Simulation summary

- Cr(CO)6 on an initially clean (110) surface of NiAl, coverage 1.08 per nm², reacted: split into CrC5O5 (on Al and Ni) and CO (on Ni), 1 Cr-C and 1 C-O bonds opened and 1 Cr-O bond formed: rev-vdW-DF2 (remark: the same calculation in r2SCAN+rVV10 missed its lab check; other products may be lower) reaction energy for chemisorption from the gas, with reaction at the surface (negative = exothermic) -1.48 eV
- Ta(NtBu)(NMe2)3 adsorbed on α-cristobalite SiO2(101) with 4.9 single silanols per nm², coverage 0.61 per nm², reacted: TaC10H29N4 (with H2 from the surface, on O): RPBE-D3//r2SCAN+rVV10 (remark: the same calculation in r2SCAN+rVV10 missed its lab check; other products may be lower) reaction energy for chemisorption from the gas, with reaction at the surface (negative = exothermic) -2.61 eV
- CF on 2×1-reconstructed Si0.5Ge0.5(100) with both atoms of each dimer capped by one H, coverage 0.82 per nm², reacted: CHF (with H from the surface, on Ge and Si): HSE06-D3//r2SCAN+rVV10 (remark: not checked against measurements; one random arrangement of the alloy) reaction energy for chemisorption from the gas, with reaction at the surface (negative = exothermic) -3.88 eV
- SiH3(NiPr2) adsorbed on the clean m-HfO2(-111) surface, coverage 0.76 per nm², reacted: split into SiC6H16N (on O) and H (on Hf), 1 Si-H bond opened: HSE06-D3//r2SCAN+rVV10 (remark: not checked against measurements; other products may be lower) reaction energy for chemisorption from the gas, with reaction at the surface (negative = exothermic) -2.02 eV
- O3 on non-crystalline Si3N4 with surface densities of 4.3 NH2 and 4.3 NH per nm², coverage 0.86 per nm², reacted: split into O2 (unbound) and O (on Si), 1 O-O bond opened: HSE06-D3//r2SCAN+rVV10 (remark: not checked against measurements; one small patch, and a learned potential made the glass; the surface is metastable, as it has a lower form; other products may be lower) reaction energy for chemisorption from the gas, with reaction at the surface (negative = exothermic) -1.44 eV
- HCOOH adsorbed on the clean m-ZrO2(-111) surface, coverage 0.75 per nm², reacted: split into CHO2 (on Zr) and H (on O), 1 O-H bond opened: ωB97M-V//r2SCAN+rVV10 (remark: other products may be lower) reaction energy for chemisorption from the gas, with reaction at the surface (negative = exothermic) -2.84 eV
- InMe3 adsorbed on fluorinated anatase TiO2(101), with 5.2 terminal F and 5.2 bridging F per nm², coverage 0.86 per nm², reacted: split into InCH3 (on F and O) and C2H6 (unbound), 2 In-C bonds opened and 1 C-C bond formed: rev-vdW-DF2//r2SCAN+rVV10 (remark: not checked against measurements; electrons probably enter the slab's conduction band, so it's sensitive to the cell and method; other products may be lower) reaction energy for chemisorption from the gas, with reaction at the surface (negative = exothermic) -2.47 eV
- Nb(110) with adsorbed SiCl4 and no other surface species or termination layer, coverage 0.81 per nm², reacted: split into SiCl (on Nb) and 3 × Cl (on Nb), 3 Si-Cl bonds opened: r2SCAN+rVV10 (remark: this method missed its lab check; other products may be lower) reaction energy for chemisorption from the gas, with reaction at the surface (negative = exothermic) -7.18 eV
- Al(CH3)2Cl/Ta(110) (clean surface), coverage 0.81 per nm², reacted: split into AlC2H5 (on Ta), H (on Ta) and Cl (on Ta), 1 Al-Cl and 1 C-H bonds opened: rev-vdW-DF2 (remark: the same calculation in r2SCAN+rVV10 missed its lab check; counts from the monomer, though the vapour can be largely dimers; other products may be lower) reaction energy for chemisorption from the gas, with reaction at the surface (negative = exothermic) -3.50 eV
- SiMe3Cl adsorbed on bare TiN(111), ending in Ti, coverage 1.08 per nm², reacted: split into SiC2H4 (on Ti), 3 × H (on Ti), CH2 (on Ti) and Cl (on Ti), 1 Si-C, 1 Si-Cl and 3 C-H bonds opened: vdW-DF2 (remark: the same calculation in r2SCAN+rVV10 missed its lab check; other products may be lower) reaction energy for chemisorption from the gas, with reaction at the surface (negative = exothermic) -7.43 eV
- octafluorocyclobutane adsorbed on bare Si(100), with buckled dimers (p(2×2)), coverage 0.85 per nm², reacted: split into C4F6 (unbound) and 2 × F (on Si), 2 C-F bonds opened: HSE06-D3//r2SCAN+rVV10 (remark: the same calculation in r2SCAN+rVV10 missed its lab check; other products may be lower) reaction energy for chemisorption from the gas, with reaction at the surface (negative = exothermic) -4.20 eV
- HBr on an initially clean (10-10) surface of GaN, coverage 1.01 per nm², reacted: split into Br (on Ga) and H (on N), 1 Br-H bond opened: RPBE-D3//r2SCAN+rVV10 (remark: not checked against measurements; other products may be lower) reaction energy for chemisorption from the gas, with reaction at the surface (negative = exothermic) -3.05 eV
- Hf(NMe2)4 adsorbed on hydroxylated wurtzite ZnO(10-10), with 3.0 terminal OH, 3.0 bridging OH and 3.0 H2O per nm², coverage 0.75 per nm², reacted: HfC8H25N4 (with H from the surface, on O): r2SCAN+rVV10 (remark: not checked against measurements; other products may be lower) reaction energy for chemisorption from the gas, with reaction at the surface (negative = exothermic) -2.48 eV
- HCl adsorbed on W(110)-(2×1)-O with 0.5 ML O in threefold hollows, coverage 0.88 per nm², reacted: split into Cl (on W) and H (on W), 1 Cl-H bond opened: r2SCAN+rVV10 (remark: not checked against measurements; other products may be lower) reaction energy for chemisorption from the gas, with reaction at the surface (negative = exothermic) -2.22 eV
- Cu(111) with adsorbed SbH3 and no other surface species or termination layer, coverage 1.14 per nm², reacted: split into SbH2 (on Cu) and H (on Cu), 1 Sb-H bond opened: r2SCAN+rVV10 (remark: this method missed its lab check; other products may be lower) reaction energy for chemisorption from the gas, with reaction at the surface (negative = exothermic) -2.09 eV
- AlMe2Cl adsorbed on bare C54-TiSi2(001), coverage 0.64 per nm², reacted: its Cl on 1 Ti, 2 of its C on 1 Ti, its Al on 2 Si and 2 Ti, 2 of its H on 1 Ti, inserted into a surface bond, and in the surface 2 Si-Si and 2 Si-Ti bonds opened and 1 Si-Ti and 1 Si-Si bonds formed: rev-vdW-DF2 (remark: not checked against measurements; the thin slab distorts; counts from the monomer, though the vapour can be largely dimers; the surface is metastable, as it has a lower form; other products may be lower) reaction energy for chemisorption from the gas, with reaction at the surface (negative = exothermic) -2.18 eV